NbVO4 (Cmmm, no. 65) by LAK (remark: doubtful: it includes the strain energy of another functional's geometry) → relative total energy (P-421m phase taken as zero) 56.30 meV per atom